According to rev-vdW-DF2, the band of the Si-O stretch of O bonded to Hf and Si (mixed with the Hf-O stretch of O bonded to Hf and Si; one mode per cell) at the reacting site before the step O-Hf(NEtMe)(OH)2* + H2O → O-Hf(OH)3* + HNEtMe (earlier: Hf(NEtMe)4 binds at O-H and loses NEtMe as HNEtMe, then H2O replaces the grafted group's NEtMe with OH, releasing HNEtMe (twice)) on α-cristobalite SiO<sub>2</sub>(101) with a single-silanol density of 4.9 nm⁻² (cell area 1.6 nm²) has a mean length of the stretching bonds of 1.615 Å.
According to PBEsol (partly with r²SCAN force constants) + T-matrix and Boltzmann transport, the Zn<sub>i</sub> defect in α-gallium sesquioxide in R-3c, No. 167 (charge +2, defect conc. 1E20 cm-3, w/o free-carrier scattering) (remark: the same calculation in r2SCAN missed its lab check on dopants that give free carriers; the defect's scattering is probably a little low) has a lattice thermal conductivity at 300 K (perpendicular to c) of 12.0 W/(m K) and a lattice thermal conductivity at 300 K (along c) of 12.5 W/(m K).
According to B3LYP-D4/C-PCM, the second transition state in the aqueous cleavage of the Si-N bond of SiCl(OH)2-NHSiH3 (a cluster model of nitride with leftover Cl) by F⁻ (3 further explicit waters, etchant at 1 mol/L, associative path; at this point: H transfer) has a Si-N distance (bond to the leaving group) of 1.900 Å and a magnitude of the imaginary frequency of 880 cm-1.
At the DFT-LDA level, polar orthorhombic (Pca21) Hf0.5Zr0.5O2 with Y on 3.12% of the cation sites and P on 3.12% of the cation sites (stress-free, one quasi-random Hf15Zr15YPO64 cell, uniform polarization reversal through the tetragonal structure) (remark: not checked against measurements) shows an energy of the reversed state relative to the start, with the dopants left in place of -3.5 meV per formula unit and a spontaneous polarization (half the charge switched along c) of 45.0 μC/cm².
According to r²SCAN with HSE06 band edges, the Nb<sub>Si</sub> defect in zircon-type hafnium(IV) silicate (remark: a further charge may be stable; this method missed its lab check) has a highest stable charge of 1 e.
According to optB88-vdW//rev-vdW-DF2, the surface reaction TaI<sub>5</sub>* → TaI<sub>4</sub>* + I* on aluminum-terminated Al<sub>3</sub>Ta(110) precovered with 5.0 C<sub>2</sub>H<sub>5</sub>/nm² (surface cell area 1.4 nm²) (remark: the same calculation in rev-vdW-DF2 missed its lab check on clean surfaces' barriers; the layer rearranges into a higher form than its reference, and a lower one may exist; it binds differently on the clean surface) has an energy of the transition state less that on the clean surface, both relative to the gas of 2.00 eV.
According to r²SCAN molecular dynamics, the As primary knock-on atom (PKA) in aluminium arsenide in F-43m, No. 216 (one 17.2 eV recoil event along [0.75 0.4 1] in a 144-atom cell at 0 K, 4-fold coordinated by Al, launched 54° from the vector to a bonded neighbour, initial line of flight passing 1.4 Å from the As atom 3.8 Å ahead) has a kinetic energy of the struck atom (at 6.4 fs) of 16.43 eV, a kinetic energy of the struck atom (at 8.13 fs) of 16.05 eV, a kinetic energy of the struck atom (at 13.45 fs) of 14.72 eV, a kinetic energy of the struck atom (at 19.02 fs) of 13.43 eV, a kinetic energy of the struck atom (at 26.86 fs) of 11.73 eV and a kinetic energy of the struck atom (at 40.01 fs) of 8.02 eV.
At the harmonic transition-state theory on RPBE//rev-vdW-DF2 level, Co(tmeda)Cl<sub>2</sub>* + SiI<sub>3</sub>* → Co(tmeda)Cl* + SiClI<sub>3</sub>* on Co/Si-terminated CoSi<sub>2</sub>(110) (tmeda: tetramethylethylenediamine) (remark: close to its periodic image, so may depend on the cell's size; only an estimate, as no saddle converged) shows a log10 of the forward rate constant in s⁻¹ (200 °C, per site at unit coverages) of 4.4, a log10 of the forward rate constant in s⁻¹ (300 °C, per site at unit coverages) of 5.9, a log10 of the forward rate constant in s⁻¹ (400 °C, per site at unit coverages) of 7.0 and a log10 of the backward rate constant in s⁻¹ (300 °C, per site at unit coverages) of 7.0.
According to rev-vdW-DF2, the reaction Ti(N(CH3)2)2Cl2* → Ti(N(CH3)2)Cl2* + N(CH3)2* on Al-terminated γ-TiAl(110) precovered with 17.5 Al per nm² (surface cell area 1.37 nm²) (remark: this method missed its lab check on clean surfaces' barriers) has an activation barrier from the adsorbed reactant of 0.43 eV, an energy of the transition state relative to the gas-phase reactant of -1.16 eV and an energy of the transition state less that on the clean surface, both relative to the gas of 0.50 eV.
At the r²SCAN+rVV10 level, the reaction Si-CH3 + CH3OH → Si-OCH3 + CH4 of one molecule with one Si-CH3 bond in organosilicate glass (SiCOH) with CH3/Si = 1/3 (Si<sub>30</sub>C<sub>10</sub>O<sub>55</sub>H<sub>30</sub> model) (at one 1.83 Å bond picked as typical, with the attacked Si bonded to O at 1.61, O at 1.62, O at 1.64 and C at 1.83 Å, and the leaving C to 3 H and 1 Si at angles of 110°, 111° and 112° to the bond, in the product) (remark: the glass is a bond-switching model) shows a Bader charge of the attacked Si of 3.26 e and a Bader charge of the molecule's O of -1.39 e.
According to r²SCAN+rVV10 on r²SCAN geometries, interstitially incorporated Ag in amorphous GeSe<sub>2</sub> (mean over the most stable site of each cell) (remark: not checked against measurements; a learned potential made the glass; the guest binds to a flaw of the glass in some cells; a charge between them is left out, as it didn't stay on the guest) has a transition level above valence band (+1/-1) of 0.46 eV.
At the r2SCAN meta-GGA level, a V<sub>Al</sub>-Hf<sub>Al</sub> pair in corundum (aluminum(III) oxide) (lowest-energy configuration for each charge state) (remark: not checked against measurements) shows a lowest principal value of the elastic dipole (positive if it expands the crystal) (charge -2, Fermi level at the valence band top) of 17.3 eV, a middle principal value of the elastic dipole (positive if it expands the crystal) (charge -2, Fermi level at the valence band top) of 19.4 eV and a highest principal value of the elastic dipole (positive if it expands the crystal) (charge -2, Fermi level at the valence band top) of 28.4 eV.
According to CCSD(T)//ωB97X-D3(BJ), gaseous Zr(OMe)4 (name: tetramethoxozirconium) (remark: not checked against measurements) has a vertical ionization energy of 9.77 eV and an adiabatic ionization energy of 9.13 eV.
At the PBEsol ΔSCF on r²SCAN+rVV10 geometries level, a surface O atom (bonded to O and 3 La; 2.7 Å below the adsorbate-free surface's top heavy atom) beside reacted ClF3 (split into ClF2 (on La) and F (on La)) on hydroxylated hexagonal La2O3(0001), with 10.0 OH per nm² (coverage 0.83 per nm²) (remark: its lab check passed, but had no case like this; one of several forms of this termination; the surface is metastable, as it has a lower form; the substrate's O line converged slowly; other products may be lower; a little less sure, as it converged slowly) shows a core-level O 1s binding-energy shift (relative to the substrate's own line) of 2.87 eV.
According to PBEsol ΔSCF on r²SCAN+rVV10 geometries, a Ta atom (in C12H29N3Ta; bonded to 3 N, and to Si of the surface) of reacted Ta(NtBu)(NEt2)3 (split into C12H29N3Ta (on Si) and C4H10N (on Si)) on bare Si(100), with buckled dimers (p(2×2)) (coverage 0.42 per nm²) (remark: its lab check passed, but had no case like this; its calibration, in a metal, may not carry over; other products may be lower; less sure, as electrons probably drifted into a level that the hole pulls down; less sure for a transition metal in a compound) has a core-level Ta 4f7/2 binding energy (from the vacuum level of the adsorbate-free surface, calibrated to one measured line) of 29.07 eV.
According to rev-vdW-DF2, Si<sub>2</sub>H<sub>6</sub>(ads) → 2 SiH<sub>3</sub>(ads) on NiSi<sub>2</sub>(111) (Si-terminated) with a preadsorbed Si coverage of 15.6 nm⁻² (surface cell area 1.15 nm²) (remark: this method missed its lab check on clean surfaces' barriers) has an activation barrier from the adsorbed reactant of 1.11 eV, an energy of the transition state relative to the gas-phase reactant of 0.79 eV and an energy of the transition state less that on the clean surface, both relative to the gas of 0.33 eV.
At the r²SCAN + transition-state theory level, interstitial Cl in amorphous In-Ga oxide (In:Ga = 2:1) (mean over sites) (remark: a learned potential made the glass; not checked against measurements; a lower hop is often missed; one hop doesn't show how mobile it is) shows a log10 of the lowest-barrier hop's rate per second (charge -1, Cl moves to another place, at 100 °C) of -5.3, a log10 of the lowest-barrier hop's rate per second (charge -1, Cl moves to another place, at 250 °C) of -0.1 and a log10 of the lowest-barrier hop's rate per second (charge -1, Cl moves to another place, at 400 °C) of 2.7.
According to RPBE//rev-vdW-DF2, MoF<sub>6</sub> adsorbed on Si-terminated Mo<sub>3</sub>Si(110) precovered with 5.2 I per nm² (surface cell area 1.35 nm²) (remark: the same calculation in rev-vdW-DF2 missed its lab check on clean surfaces) has an adsorption energy (negative if bound) of -0.42 eV and a change in adsorption energy from the clean surface (positive if weaker) of 0.84 eV.
According to r²SCAN + Landauer transport, W on the Al site at the Σ3 (111)[1-10] symmetric tilt grain boundary of CsCl-type NiAl (solute concentration per unit boundary area: 1.76 nm⁻²) (remark: this method missed its lab check on pure metals' clean boundaries; may not be converged) has a specific resistance added to the clean boundary's of 0.649 fΩ m², a specific resistance of 1.35 fΩ m², a mean electron reflection probability of 59.3 % and a Landauer conductance per area of 0.4398 ×10¹⁵ S/m².
According to HSE06 hybrid DFT, a H<sub>i</sub>-Si<sub>B</sub> pair in cubic boron nitride (charge +1, spin 1/2, about C3v symmetry, nucleus: N with 3 B at 1.57 Å and 1 Si at 1.70 Å, 3.32 Å from the atom with the most spin) (remark: this charge is never the stable one) has an isotropic ¹⁴N hyperfine coupling a of 4.87 MHz, an axial ¹⁴N hyperfine coupling b (A∥ = a + 2b) of 0.40 MHz, a quadrupole coupling eQVzz/h of ¹⁴N of -0.65 MHz, a field-gradient asymmetry η of 0.00, a net spin on the atom (in its Voronoi cell) of 0.005 electrons and a net s spin on the atom (in its PAW sphere) of 0.002 electrons.
At the binary-encounter-Bethe (BEB) theory on G0W0 levels//ωB97X-D3(BJ) level, gaseous OsO2Cl (name: chlorodioxoosmium) (remark: not checked against measurements) shows a total electron-impact ionization cross section at 12 eV of 0.228 Å², a total electron-impact ionization cross section at 15 eV of 1.11 Å², a total electron-impact ionization cross section at 20 eV of 3.49 Å², a total electron-impact ionization cross section at 30 eV of 6.91 Å², a total electron-impact ionization cross section at 50 eV of 9.98 Å² and a total electron-impact ionization cross section at 70 eV of 10.8 Å².
According to r2SCAN meta-GGA, a regular silicon-silicon bond with extra fluorine close to the interface between SiO<sub>2</sub> and Si(001) (model 2) (1.9 Å from interface 1 on the Si side) (remark: one site in one model; the passivant doesn't stay bonded at the defect; the defect moves or rebonds away from this site; its rebonding leaves an atom further out short of a bond; not checked against measurements) has a binding energy (positive if bound) relative to interstitial F 7.2 Å into the Si (Fermi level at the CBM of Si) of 1.31 eV.
According to r2SCAN meta-GGA, an O atom (bonded to 3 Ga; 3.00 Å from the defect) at an O vacancy (charge +2; the missing O was bonded to 3 Ga; nearest metals Ga at 1.7 Å, Ga at 2.1 Å, Ga at 2.2 Å, Ga at 2.5 Å and Ga at 3.3 Å) in amorphous In-Ga oxide (In:Ga = 1:5) (remark: such values missed their lab check; a learned potential made the glass) has a quadrupole coupling C_Q of ¹⁷O of 5.90 MHz and a field-gradient asymmetry η of 0.08.
At the r²SCAN-D4//ωB97X-D3(BJ) level, the gas-phase dissociative electron attachment e⁻ + CoFCl(tmeda) → CoF(tmeda) + Cl⁻ (tmeda: tetramethylethylenediamine) (remark: not checked against measurements) shows a thermochemical threshold energy at 0 K of 0.86 eV.
At the r²SCAN (VASP) level, interstitial Li atom at a coherent twin interface on the (111) plane of boron monoarsenide in F-43m, No. 216 (rotational twin, q = +1, referenced to its lowest-energy bulk site on the polar fault's low-energy side) (remark: not checked against measurements; uncertain by about 0.005 eV from the potential step across the fault) shows a site energy (0.2 Å from the fault's middle towards the anion face, beside 3 B) of 0.059 eV, a site energy (2.4 Å from the fault's middle towards the anion face, beside 4 As and 6 B) of 0.861 eV, a site energy (2.4 Å from the fault's middle towards the cation face, beside 4 B) of 0.015 eV, a site energy (3.1 Å from the fault's middle towards the cation face, beside 4 As and 6 B) of 0.883 eV, a site energy (3.1 Å from the fault's middle towards the anion face, beside 4 B) of -0.001 eV and a site energy (5.2 Å from the fault's middle towards the cation face, beside 4 B) of 0.028 eV.
According to PBEsol on r²SCAN geometries, interstitially incorporated Ti in amorphous W<sub>39</sub>Si<sub>23</sub>N<sub>38</sub> (geometry-optimized from the largest cavities, site average) (remark: the same calculation in r2SCAN missed its lab check; a learned potential made the glass; an estimate, as the glass settled further at some sites; the glass settled further at some sites; single hops understate the barrier to diffusion) has a solution energy at the easiest hop's saddle (against bulk Ti) of -0.19 eV.
According to rev-vdW-DF2, the reaction Ru(C2H5)Cp(CO)2* + O* → Ru(CH3CH)Cp(CO)2* + OH* on Ru(10-15) precovered with 5.9 O per nm² (surface cell area 1.69 nm²) (remark: this method missed its lab check on clean surfaces' barriers; the layer rearranges into a higher form than its reference, and a lower one may exist; the search may have missed a lower arrangement of the layer; the clean surface's cell may differ in width; it binds differently on the clean surface) has an energy of the transition state less that on the clean surface, both relative to the gas of 0.33 eV.
At the HSE06 hybrid DFT level, a Si vacancy with added 3 H near the interface of pseudomorphic Si0.75Ge0.25 on Si(001) (3.4 Å into the Si from interface 1) (remark: one site in one model) shows a net spin moment (charge state +1) of 0.00 μB.
According to rev-vdW-DF2, Ni in place of one Si atom 0.5 Å below the Si/Ti-terminated C54-TiSi2(131) surface (axes a < b < c, Ni relaxes off the site) (remark: this method missed its lab check on pure metals; metastable, as a structure with a displaced host atom lies lower) has a substitution energy (Ni taken from ferromagnetic solid Ni, Si returned to solid Si) of 0.41 eV and a segregation energy (from the like site 4.6 Å deep, negative if this site is favored) of -0.72 eV.
At the DFT (PBEsol) level, polar orthorhombic (Pca21) HfO2 with uncompensated vacancies on 3.12% of the O sites (clamped to the polar phase's (001) plane at +2% biaxial strain, in its own lowest orientation, Hf32O62 cell) (remark: not checked against measurements) shows an energy relative to the polar Pca21 film of -7.5 meV per formula unit.
At the r²SCAN with half a core hole level, an O atom (neighbours Zn at 1.85 Å (which has 3 O), Zn at 1.93 Å (4 O), In at 2.07 Å (5 O); 3.37 Å from the defect) at an O vacancy (charge +2; the missing O was bonded to 1 Ga and 3 Zn; nearest metals Zn at 2.3 Å, Zn at 2.4 Å, Zn at 2.6 Å, Ga at 3.0 Å and Zn at 3.4 Å) in amorphous In-Ga-Zn-O (In:Ga:Zn = 2:1:3) (remark: such values missed their lab check; a learned potential made the glass) shows a shift of the onset of the O K-edge absorption (relative to the same atom without the defect) of 0.24 eV and a shift of the centroid of the O K-edge absorption (relative to the same atom without the defect) of 0.02 eV.
At the r²SCAN + T-matrix and Boltzmann transport level, the Al<sub>i</sub> defect in indium monoarsenide (defects of charge +3 at 1×10²⁰ cm⁻³, 300 K, single-mode relaxation time approximation, no scattering by free electrons or holes) (remark: this method missed its lab check on dopants that give free carriers; the defect's scattering is probably a little low; the host's gap nearly or wholly closes in this functional) shows a phonon frequency (below which 50% of the heat is carried) of 0.83 THz and a phonon mean free path (below which 50% of the heat is carried) of 520 nm.